First-principles data

LDA run on CuSn4 [P4/nbm], (101) surface, 8.6 Å film finished: surface energy σ = 0.67 J m-2
PBEsol+D3 run on In3Ga2As4Sb [Cm, no. 8], (0 1 0) surface plane, 8.5 Å thick (remark: doubtful: it includes the strain energy of another functional's geometry) finished: surface energy σ = 0.69 J m-2
LDA run on TiGeO4 [I-4m2, no. 119], (1 0 0) surface plane, 3.7 Å thick (remark: doubtful: it includes the strain energy of another functional's geometry) finished: surface energy σ = 0.86 J m-2
PET-OMat-S (machine-learned potential) run on Pb6Se5Te [C2/m], (010) surface, 13.1 Å film finished: surface energy σ = 0.27 J m-2
r2SCAN run on LaRhSiN [P4/nmm, no. 129], (1 0 0) surface plane, 5.9 Å thick finished: surface energy σ = 1.72 J m-2
MACE-MPA-0 (machine-learned potential) run on Pt3Ni2Au [P4/mmm], (110) surface, 5.8 Å film finished: surface energy σ = 1.71 J m-2
PBEsol run on Ta2Nb2CrN5 [I4mm, no. 107], (1 1 0) surface plane, 8.6 Å thick (remark: not the ground state) finished: surface energy σ = 1.33 J m-2
PBEsol run on CeSb [Fm-3m], (110) surface, 6.6 Å film finished: surface energy σ = 1.17 J m-2
r2SCAN run on TiRhCu [I4mm, no. 107], (1 1 0) surface plane, 4.4 Å thick finished: surface energy σ = 1.91 J m-2
HSE06 run on KScSeTe [R3m, no. 160], (11-20) surface plane, 4.1 Å thick finished: surface energy σ = 0.26 J m-2
PBEsol run on Ir7Rh2 [P-31m], (11-20) surface, 9.4 Å film finished: surface energy σ = 3.12 J m-2
PBEsol run on Sc4NS [C2/m, no. 12], (0 1 0) surface plane, 6.7 Å thick finished: surface energy σ = 1.57 J m-2
HSE06 run on ordered CdS0.75Te0.25 [R3m, no. 160], (11-20) surface plane, 6.3 Å thick finished: surface energy σ = 0.32 J m-2
PBEsol run on TaWMo2 [Imm2], (010) surface, 6.7 Å film finished: surface energy σ = 3.34 J m-2
PBEsol run on YSc2Al6 [P6/mmm], (10-10) surface, 20.1 Å film finished: surface energy σ = 1.38 J m-2
PBEsol run on CeSbTe [P4/nmm], (001) surface, 9.0 Å film finished: surface energy σ = 0.40 J m-2